Calculations on Zr5ZnPb3 in P63/mcm with r²SCAN yield a heat of formation of -0.4 eV/atom.

With r²SCAN, we obtain for RuRh7 in Fm-3m a heat of formation of 0.0 eV/atom.

Calculations on Ga7AlN8 in P3m1 with r2SCAN+rVV10 yield a heat of formation of -0.8 eV/atom.

With HSE06, we obtain for Cu2BeGeTe4 in I-42m a heat of formation of -0.3 eV/atom.

With PBE0, we obtain for NdCrO4 in I41/amd a heat of formation of -2.6 eV/atom.

Calculations on Sr3Au2Zn3 in Cmcm with r²SCAN yield a heat of formation of -0.5 eV/atom.

With r²SCAN, we obtain for Ir7WN16 in P1 a heat of formation of 0.3 eV/atom.

With r2SCAN+rVV10, we obtain for LiMnI4 in P2/m a heat of formation of -0.8 eV/atom.